DFT results

Crystal, Symmetry, Functional, Result
Ba3Zr2O7, I4/mmm, r2SCAN+rVV10, density ρ 6.14 g/cm^3; formation energy with respect to competing phases -1 meV atom⁻¹; cohesive energy of the solid 6.76 eV per atom
manganese rhodium gallium germanide (Mn6Rh6Ga3Ge), "R-3m, no. 166", r2SCAN, density ρ 9.25 g/cm^3; formation energy with respect to competing phases 12 meV atom⁻¹; cohesive energy of the solid 4.57 eV per atom; total DOS at the Fermi energy 0.35 per eV per atom
mercury cadmium sulfide (HgCd2S3), "Cc, no. 9", r2SCAN, density ρ 5.64 g/cm^3; formation energy with respect to competing phases 15 meV atom⁻¹; cohesive energy of the solid 2.52 eV per atom
strontium gallium selenide (SrGa4Se7), "Pc, no. 7", r2SCAN+rVV10, density ρ 4.85 g/cm^3; formation energy with respect to competing phases 30 meV atom⁻¹; cohesive energy of the solid 3.71 eV per atom
lanthanum indium antimonide (La4InSb2), "I-42d, no. 122", r2SCAN+rVV10, density ρ 6.59 g/cm^3; formation energy with respect to competing phases 21 meV atom⁻¹; cohesive energy of the solid 4.67 eV per atom; total DOS at the Fermi energy 0.86 per eV per atom
sodium aluminum selenide (NaAlSe2), "I4/mcm, no. 140", r2SCAN, density ρ 3.73 g/cm^3; formation energy with respect to competing phases 24 meV atom⁻¹; cohesive energy of the solid 3.64 eV per atom
barium aluminum germanide (Ba2AlGe2), "Ibam, no. 72", r2SCAN, density ρ 4.61 g/cm^3; formation energy with respect to competing phases 37 meV atom⁻¹; cohesive energy of the solid 3.68 eV per atom; total DOS at the Fermi energy 0.52 per eV per atom
Zr-Ni-Al compound Zr2NiAl3, "R-3m, no. 166", r2SCAN, density ρ 5.38 g/cm^3; formation energy with respect to competing phases 6 meV atom⁻¹; cohesive energy of the solid 5.10 eV per atom; total DOS at the Fermi energy 0.27 per eV per atom